DFT results

When MgGeO3 (space group C2/m, No. 12) (on the lattice of MgSiO3) is calculated with r2SCAN meta-GGA, the mean distance to the nearest neighbour is 1.766 Å and the mean distance from the Ge site to its 4 nearest neighbours is 1.746 Å.
When beta-CoAl (+3% shear strain between [001] and [110]) is calculated with r2SCAN meta-GGA, the mean distance to the nearest neighbour is 2.410 Å, the shortest distance from Al to its first shell of neighbours is 2.410 Å and the longest distance from Al to its first shell of neighbours is 2.480 Å.
When Cs2CdHgSb2 (space group P-6m2, No. 187) (on the lattice of Rb2CdHgSb2) is calculated with r2SCAN meta-GGA, the mean distance to the nearest neighbour is 3.176 Å and the mean distance from the Cs site to its 12 nearest neighbours is 3.926 Å.
We ran r2SCAN meta-GGA on Ca2SrTi2O7 (space group I4/mmm, No. 139) (on the lattice of Ca2SrHf2O7) and found that its mean distance to the nearest neighbour is 2.134 Å and its mean distance from the Ti site to its 6 nearest neighbours is 2.027 Å.